Simulation summary

Compound & System & Method & Remark & QCC C_Q for Zn-67 [MHz] \\
\hline
amorphous InGaZnO₄ with a low mass density of 4.75 g cm⁻³ & Zn atom (bonded to 4 O; 2.47 Å from the defect) at interstitial H (charge -1; as a hydroxyl; nearest metals Zn at 2.5 Å, In at 2.8 Å, Ga at 2.9 Å, In at 2.9 Å and Ga at 3.5 Å) & HSE06 on r2SCAN geometries & such values missed their lab check; a learned potential made the glass; it may ionize in a larger cell; metals trap two of the electrons, and in HSE06 such forms are almost never as stable as charge +1; includes a lasting rearrangement of the glass & -13.2 \\